Simulation summary

trigonal Ca2SnTe3 (P-3m1, trigonal), (10-10) slab, 11.6 Å thin film; HSE06; computed bandgap energy: 1.27 eV
orthorhombic RbAuCdS2 (Pcca, orthorhombic), (001) slab, 13.9 Å thin film; r²SCAN; computed bandgap energy: 0.55 eV [measured: bulk RbAuCdS2 (orthorhombic): band gap = 2.81 eV]
trigonal BaAlSnH (P3m1, trigonal), (11-20) slab, 9.1 Å thin film; r²SCAN; computed bandgap energy: 0.66 eV
tetragonal HfMn4P2 (P4_2/mnm, tetragonal); HSE06; computed bandgap energy: 0.00 eV
MgBeSnPbAs4 (I-4); QSGW; computed bandgap energy: 1.04 eV
Sc3Ru2Ga (P4/mmm); HISS; computed bandgap energy: 0.00 eV
Zr3ZnIn2 (P4/mmm), (110) surface, 6.5 Å film; HSE06; computed bandgap energy: 0.00 eV
trigonal ZrTa3Al2C2 (P3m1, trigonal), (11-20) slab, 6.2 Å thin film; HSE06; computed bandgap energy: 0.00 eV
SrBeSbH (P3m1), (11-20) surface, 12.6 Å film; LDA; computed bandgap energy: 1.04 eV
In2STe2 (Imm2), (100) surface, 8.7 Å film; HSE12; computed bandgap energy: 2.56 eV
rhombohedral ordered Mg1.5Zn1.5La (R3m, rhombohedral), (11-20) slab, 7.5 Å thin film; HSE06; computed bandgap energy: 0.00 eV
orthorhombic KCuS (Pnma, orthorhombic); r²SCAN; computed bandgap energy: 1.95 eV
orthorhombic Fe5NiAl6 (Cmmm, orthorhombic), (010) slab, 6.0 Å thin film; PBEsol+SOC; computed bandgap energy: 0.00 eV
Sc3IrGa5 (P-62m), (10-10) surface, 22.8 Å film; r²SCAN+SOC; computed bandgap energy: 0.00 eV
monoclinic Ti2Nb2CN3 (C2/m, monoclinic); HSEsol; computed bandgap energy: 0.00 eV
orthorhombic Co2NiPt2 (Amm2, orthorhombic); r²SCAN; computed bandgap energy: 0.00 eV